First-principles data

Task: estimate the DFT (PBE) result for As at the Si position (site 3 of 5) in GeSi5 (P2/m) (1 in 20).
Answer: unit-cell parameter a 6.780 Å, length of lattice vector b 3.902 Å, length of lattice vector c 9.509 Å, average distance from the impurity site to the 4 nearest atoms 2.468 Å and change in cell volume per atom 0.303 %

Q: What does DFT (r2SCAN) give for Al substituting for Hg (next to 3 Se and 1 Te) in Hg2SeTe (R3m) (1 in 14)?
A: The unit-cell parameter a is 4.506 Å, the length of lattice vector c is 22.08 Å, the average distance from the impurity site to the 4 nearest atoms is 2.502 Å and the change in cell volume per atom is -0.759 %.

Q: What does PBE+D3(BJ) give for alpha-HfNCl?
A: The unit-cell parameter a is 3.487 Å, the length of lattice vector b is 4.143 Å, the length of lattice vector c is 8.002 Å, the density is 6.549 g cm⁻³, the nearest-neighbor distance averaged over all atoms is 2.285 Å and the average spacing between neighboring layers is 8.002 Å.

Q: What does DFT (r2SCAN) give for MnLi2N2 (P-3m1)?
A: The unit-cell parameter a is 3.000 Å and the length of lattice vector c is 5.303 Å.

Task: estimate the DFT (PBEsol) result for AlSc2Y2PN4 (Imm2).
Answer: unit-cell parameter a 3.429 Å, length of lattice vector b 4.539 Å and length of lattice vector c 18.32 Å

Task: estimate the DFT (LDA) result for ordered CoGe0.25Si0.75 (R3).
Answer: unit-cell parameter a 6.216 Å and length of lattice vector c 7.659 Å

Task: estimate the PBE+D3(BJ) result for As at the Te position (site 8 of 8) in ordered W0.75Mo0.25Te2 (Pm) (1 in 16).
Answer: unit-cell parameter a 6.286 Å, length of lattice vector b 3.480 Å, length of lattice vector c 13.31 Å, average distance from the impurity site to the 3 nearest atoms 2.602 Å and change in cell volume per atom -1.724 %

Task: estimate the DFT (PBEsol) result for LiAl (R-3m) (under +2% of biaxial strain in the (111) plane).
Answer: unit-cell parameter a 4.558 Å and length of lattice vector c 10.90 Å